Within scalar-relativistic ωB97M-V, an isolated neutral Si–Os atom pair (classical trajectories on the repulsive branch of the lowest potential curve found, at the stated c.m. energy) (remark: not checked against measurements) is found to have a momentum-transfer cross section (at 100 eV) of 3.88 Å², a momentum-transfer cross section (at 300 eV) of 2.43 Å², a momentum-transfer cross section (at 1000 eV) of 1.28 Å² and a momentum-transfer cross section (at 3000 eV) of 0.649 Å².

Within scalar-relativistic Hartree-Fock, an isolated neutral Ir–Au atom pair (classical trajectories on the repulsive branch of the lowest potential curve found, at the stated c.m. energy) (remark: not checked against measurements) is found to have a momentum-transfer cross section (at 100 eV) of 5.74 Å², a momentum-transfer cross section (at 300 eV) of 3.79 Å², a momentum-transfer cross section (at 1000 eV) of 2.28 Å² and a momentum-transfer cross section (at 3000 eV) of 1.34 Å².

Within scalar-relativistic PBE0, an isolated neutral Fe–In atom pair (classical trajectories on the repulsive branch of the lowest potential curve found, at the stated c.m. energy) (remark: not checked against measurements) is found to have a momentum-transfer cross section (at 100 eV) of 4.41 Å², a momentum-transfer cross section (at 300 eV) of 2.70 Å², a momentum-transfer cross section (at 1000 eV) of 1.43 Å² and a momentum-transfer cross section (at 3000 eV) of 0.771 Å².

Within scalar-relativistic CCSD(T), an isolated neutral Na–Pt atom pair (classical trajectories on the repulsive branch of the lowest potential curve found, at the stated c.m. energy) (remark: not checked against measurements) is found to have a momentum-transfer cross section (at 100 eV) of 3.66 Å².

Within scalar-relativistic MP2, an isolated neutral S–Lu atom pair (classical trajectories on the repulsive branch of the lowest potential curve found, at the stated c.m. energy) (remark: not checked against measurements; less sure, as one determinant describes the pair poorly) is found to have a momentum-transfer cross section (at 100 eV) of 3.97 Å², a momentum-transfer cross section (at 300 eV) of 2.46 Å² and a momentum-transfer cross section (at 1000 eV) of 1.29 Å².

Within scalar-relativistic MP2, an isolated neutral H–Mo atom pair (classical trajectories on the repulsive branch of the lowest potential curve found, at the stated c.m. energy) (remark: not checked against measurements) is found to have a momentum-transfer cross section (at 100 eV) of 1.09 Å², a momentum-transfer cross section (at 300 eV) of 0.512 Å², a momentum-transfer cross section (at 1000 eV) of 0.172 Å² and a momentum-transfer cross section (at 3000 eV) of 0.0543 Å².

Within scalar-relativistic r²SCAN, an isolated neutral S–Zn atom pair (classical trajectories on the repulsive branch of the lowest potential curve found, at the stated c.m. energy) (remark: not checked against measurements) is found to have a momentum-transfer cross section (at 100 eV) of 3.04 Å², a momentum-transfer cross section (at 300 eV) of 1.81 Å², a momentum-transfer cross section (at 1000 eV) of 0.958 Å² and a momentum-transfer cross section (at 3000 eV) of 0.453 Å².

an isolated neutral Fe–La atom pair (classical trajectories on the repulsive branch of the lowest potential curve found, at the stated c.m. energy) was studied in scalar-relativistic ωB97M-V (remark: not checked against measurements), where its momentum-transfer cross section (at 100 eV) equals 3.97 Å², its momentum-transfer cross section (at 300 eV) equals 2.64 Å², its momentum-transfer cross section (at 1000 eV) equals 1.51 Å² and its momentum-transfer cross section (at 3000 eV) equals 0.804 Å².

an isolated pair of neutral Ga and Pd atoms (lowest electronic state found, classical scattering by the repulsive part of the potential, by centre-of-mass energy) was studied in scalar-relativistic Hartree-Fock (remark: not checked against measurements), where its momentum-transfer cross section (at 100 eV) equals 4.37 Å², its momentum-transfer cross section (at 300 eV) equals 2.77 Å², its momentum-transfer cross section (at 1000 eV) equals 1.49 Å² and its momentum-transfer cross section (at 3000 eV) equals 0.805 Å².

an isolated neutral Ar–Rb atom pair (classical trajectories on the repulsive branch of the lowest potential curve found, at the stated c.m. energy) was studied in scalar-relativistic Hartree-Fock (remark: not checked against measurements), where its momentum-transfer cross section (at 100 eV) equals 4.68 Å², its momentum-transfer cross section (at 300 eV) equals 2.58 Å², its momentum-transfer cross section (at 1000 eV) equals 1.20 Å² and its momentum-transfer cross section (at 3000 eV) equals 0.572 Å².

Within scalar-relativistic CCSD(T), an isolated neutral S–In atom pair (classical trajectories on the repulsive branch of the lowest potential curve found, at the stated c.m. energy) (remark: not checked against measurements) is found to have a momentum-transfer cross section (at 100 eV) of 4.00 Å², a momentum-transfer cross section (at 300 eV) of 2.43 Å² and a momentum-transfer cross section (at 1000 eV) of 1.29 Å².

Within scalar-relativistic LDA, an isolated neutral Cu–Ga atom pair (classical trajectories on the repulsive branch of the lowest potential curve found, at the stated c.m. energy) (remark: not checked against measurements) is found to have a momentum-transfer cross section (at 100 eV) of 3.55 Å², a momentum-transfer cross section (at 300 eV) of 2.26 Å², a momentum-transfer cross section (at 1000 eV) of 1.21 Å² and a momentum-transfer cross section (at 3000 eV) of 0.614 Å².